1. BaGd2ZnO5 (space group Pnma): DFT (r2SCAN) elastic shear modulus 61.5 GPa, Young's modulus 160 GPa, negative ratio of transverse to axial strain 0.30, ρ 7.71 g/cc, hydrostatic bulk modulus 133 GPa, Ranganathan–Ostoja-Starzewski anisotropy index 0.70
2. SnMnSb (space group Fmmm, no. 69): DFT (r2SCAN) occupation n_3d per Mn atom 5.7, band center ε_3d − E_F of occupied Mn states -2.99 eV, occupation n_5s per Sn atom 1.6, band center ε_5s − E_F of occupied Sn states -6.95 eV, occupation n_5p per Sn atom 2.7, band center ε_5p − E_F of occupied Sn states -3.22 eV
3. Ga3ZnIr4Ca2 (space group P-4m2, no. 115): DFT (r2SCAN) color coordinate L* 80, CIE 1976 a* coordinate 0.00, CIELAB b* (+ yellow, − blue) 1, CIE 1976 a,b chroma 1
4. C13H15FO2 (space group P-1): hybrid DFT (HSE06) calculated direct band gap 5.59 eV, calculated E_gap with SO coupling 5.53 eV
5. Mn2CoBa3O9 (space group C2/m, no. 12): r2SCAN+U highest spin moment in any atom-centred sphere 2.56 Bohr magnetons
6. PdCo2 (space group P-3m1, no. 164): DFT (r2SCAN) N_3d(E_F) of Co in states/(eV·Co atom) 0.78, N_4d(E_F) of Pd in states/(eV·Pd atom) 0.52
7. CoMnMo (space group Imma, no. 74): DFT (r2SCAN) shortest Mn–Mn bond length 2.34 Å, shortest Mn–Co distance 2.37 Å, shortest Mo–Co distance 2.76 Å
8. CrCaF6 (space group Fm-3m, no. 225): r2SCAN+U shifted to the HSE06 gap zero-frequency electronic refractive index 1.47, high-frequency relative permittivity 2.15, real part of the complex refractive index at 589 nm 1.49, ν_d 29, threshold energy for direct absorption of 1 per micrometer 3.33 eV, calculated onset–gap separation (E_onset − E_gap) 0.17 eV
9. C21H12ClN3O (space group P-1, no. 2): r2SCAN+rVV10 occupation n_2p per N atom 3.5, N 2p-band center vs. VBM (occupied states) -3.68 eV, occupation n_3p per Cl atom 5.1, Cl 3p-band center vs. VBM (occupied states) -3.36 eV
10. Ac5As2O10Cl (space group C2/m, no. 12): r2SCAN shifted to the HSE06 gap zero-frequency electronic refractive index 1.94, high-frequency relative permittivity 3.77, real part of the complex refractive index at 589 nm 1.98, Δn (long-wavelength limit) 0.059, birefringence value (Δn) at λ = 589 nm 0.064, ν_d 38
11. Ac3CeK3O8 (space group R-3m, no. 166): DFT (r2SCAN) shortest Ce–O distance 2.29 Å, shortest Ac–O distance 2.51 Å, shortest K–O distance 2.89 Å
12. GaPt3Ni (space group Cmcm, no. 63): DFT (r2SCAN) average Ni Bader charge 0.39 e, average Pt Bader charge -0.44 e, average Ga Bader charge 0.93 e
13. AlVTi (space group P6_3/mmc, no. 194): DFT (r2SCAN) elastic shear modulus 85.7 GPa, Young's modulus 206 GPa, negative ratio of transverse to axial strain 0.20, ρ 4.47 g/cc, hydrostatic bulk modulus 113 GPa, Ranganathan–Ostoja-Starzewski anisotropy index 0.12
14. Sn7Pd4Sr3 (space group C2/m, no. 12): DFT (r2SCAN) N_4d(E_F) of Sr in states/(eV·Sr atom) 0.35, N_4d(E_F) of Pd in states/(eV·Pd atom) 0.21, N_5s(E_F) of Sn in states/(eV·Sn atom) 0.081, N_5p(E_F) of Sn in states/(eV·Sn atom) 0.43
15. Ga2SrGe2 (space group Pnma, no. 62): DFT (r2SCAN) ratio of absorption cross-section to particle volume for a small sphere suspended in water at wavelengths of 400 to 700 nm 7.6 μm²/μm³, ratio of absorption cross-section to particle volume for a small sphere suspended in water at wavelengths of 700 to 1350 nm 2.5 μm²/μm³
16. Fe3GeTe2 (space group P6_3/mmc, no. 194): r2SCAN+rVV10 average interband ε₂ between 800 and 2500 nm 20